Simulation summary

orthorhombic MgPdCuO4 (Imma), substitutional Au impurity at the Cu site (Au_Cu), 1 in 4 | SCAN+rVV10 (remark: doubtful: it includes the strain energy of another functional's geometry) | substitution energy: 2.78 eV
monoclinic Sn3Ge3Si10 (Cm), substitutional As impurity at the Ge site (As_Ge) (site 1 of 3), 1 in 6 | r²SCAN | substitution energy: 0.31 eV